crystal & symmetry & case & theory & calculated bandgap [eV] \\
\hline
Mg₃Ca₄(11-20) surface & R-3, #148 & 14.9 Å thick film & LDA & 0.0 \\
W₂Nb₅(100) surface & I4/mmm, #139 & 8.0 Å thick film & HISS & 0.0 \\
Rb3Li2I5 & Immm & (010) surface, 9.1 Å film & HSE06 & 4.1 \\
Cd₂PbRbCsSe₄ & Cm, #8 & - & DD-r2SCANH & 2.5 \\